compound	symmetry	functional	remark	result
Fe4Al3	I4/mmm	PET-OMat-S (machine-learned potential)	-	polycrystalline shear modulus in the Voigt-Reuss-Hill approximation 63.33 GPa; Hill Young's modulus EH 161.2 GPa; C11 152.2 GPa; C12 93.12 GPa; C13 104.2 GPa; C33 160.0 GPa
K4SSe	R-3m	PET-OMAD-S (machine-learned potential)	-	polycrystalline shear modulus in the Voigt-Reuss-Hill approximation 9.65 GPa; Hill Young's modulus EH 24.56 GPa; C11 30.24 GPa; C12 11.66 GPa; C13 12.05 GPa; C33 29.64 GPa
Sc6Co2Ni3Pt	I4mm, no. 107	PET-OMat-S (machine-learned potential)	-	polycrystalline shear modulus in the Voigt-Reuss-Hill approximation 40.66 GPa; Hill Young's modulus EH 108.8 GPa; highest Γ-point phonon frequency of the simulation cell 266.0 cm^-1; ΔH_mix relative to Sc3CoNi2 (P4/mmm) and Sc3CoPt2 (P4/mmm) -4.421 meV per atom; Poisson's ratio (Hill) 0.338; longitudinal sound velocity vl (polycrystalline) 5.038 km s⁻¹
La2N	P4/mmm	SevenNet-0 (machine-learned potential)	-	polycrystalline shear modulus in the Voigt-Reuss-Hill approximation 25.18 GPa; Hill Young's modulus EH 66.09 GPa; C11 84.94 GPa; C12 27.32 GPa; C13 48.94 GPa; C33 135.1 GPa
ZrNbAl6	C2/m, no. 12	SevenNet-l3i5 (machine-learned potential)	-	polycrystalline shear modulus in the Voigt-Reuss-Hill approximation 37.44 GPa; Hill Young's modulus EH 101.4 GPa; Poisson's ratio (Hill) 0.354; longitudinal sound velocity vl (polycrystalline) 6.234 km s⁻¹; transverse elastic wave velocity in the polycrystal 2.961 km s⁻¹; θD from elastic constants 387.1 K
antiperovskite Co3PdN	-	PET-OMat-S (machine-learned potential)	-	polycrystalline shear modulus in the Voigt-Reuss-Hill approximation 87.71 GPa; Hill Young's modulus EH 229.6 GPa; C11 331.6 GPa; C12 134.1 GPa; C44 81.05 GPa; Poisson's ratio (Hill) 0.309
Al3B2NAs4	R3m, no. 160	MACE-MPA-0 (machine-learned potential)	-	polycrystalline shear modulus in the Voigt-Reuss-Hill approximation 34.66 GPa; Hill Young's modulus EH 91.08 GPa; C11 117.1 GPa; C12 44.86 GPa; C13 64.53 GPa; C33 175.9 GPa
BaSn2Te3	P-3m1, no. 164	PET-OMat-S (machine-learned potential)	-	polycrystalline shear modulus in the Voigt-Reuss-Hill approximation 19.57 GPa; Hill Young's modulus EH 49.41 GPa; C11 58.25 GPa; C12 16.46 GPa; C13 27.69 GPa; C33 52.12 GPa
Mg2AuZn3	R-3m, no. 166	MACE-MPA-0 (machine-learned potential)	-	polycrystalline shear modulus in the Voigt-Reuss-Hill approximation 34.79 GPa; Hill Young's modulus EH 90.02 GPa; C11 118.6 GPa; C12 45.23 GPa; C13 50.12 GPa; C33 126.7 GPa
TaZn3	P-6m2, no. 187	MACE-MPA-0 (machine-learned potential)	-	polycrystalline shear modulus in the Voigt-Reuss-Hill approximation 21.09 GPa; Hill Young's modulus EH 58.92 GPa; C11 113.2 GPa; C12 99.86 GPa; C13 64.18 GPa; C33 173.1 GPa
TiRhAu	C2/c, no. 15	PET-OMat-S (machine-learned potential)	-	polycrystalline shear modulus in the Voigt-Reuss-Hill approximation 41.28 GPa; Hill Young's modulus EH 114.7 GPa; Poisson's ratio (Hill) 0.389; longitudinal sound velocity vl (polycrystalline) 4.319 km s⁻¹; transverse elastic wave velocity in the polycrystal 1.843 km s⁻¹; θD from elastic constants 246.9 K
Ca2Zn2Sb2O	P63/mmc, no. 194	PET-OMAD-S (machine-learned potential)	-	polycrystalline shear modulus in the Voigt-Reuss-Hill approximation 26.61 GPa; Hill Young's modulus EH 69.07 GPa; C11 101.2 GPa; C12 55.03 GPa; C13 33.79 GPa; C33 76.68 GPa
YCuNiB2C	I-4m2, no. 119	SevenNet-l3i5 (machine-learned potential)	-	polycrystalline shear modulus in the Voigt-Reuss-Hill approximation 51.49 GPa; Hill Young's modulus EH 139.4 GPa; C11 211.0 GPa; C12 122.7 GPa; C13 125.4 GPa; C33 266.5 GPa
TbMn2B2	I4/mmm, no. 139	MACE-MPA-0 (machine-learned potential)	not the ground state	polycrystalline shear modulus in the Voigt-Reuss-Hill approximation 79.85 GPa; Hill Young's modulus EH 196.0 GPa; C11 236.0 GPa; C12 103.8 GPa; C13 66.37 GPa; C33 163.7 GPa
Cs2HfCl4Br2	I4/mmm, no. 139	PET-OMAD-S (machine-learned potential)	-	polycrystalline shear modulus in the Voigt-Reuss-Hill approximation 5.79 GPa; Hill Young's modulus EH 14.78 GPa; Poisson's ratio (Hill) 0.276; longitudinal sound velocity vl (polycrystalline) 2.089 km s⁻¹; transverse elastic wave velocity in the polycrystal 1.162 km s⁻¹; θD from elastic constants 121.2 K
BaSi2	P4332, no. 212	DFT-PBEsol	-	polycrystalline shear modulus in the Voigt-Reuss-Hill approximation 35.22 GPa; Hill Young's modulus EH 88.00 GPa; C11 90.00 GPa; C12 42.80 GPa; C44 46.05 GPa; Poisson's ratio (Hill) 0.249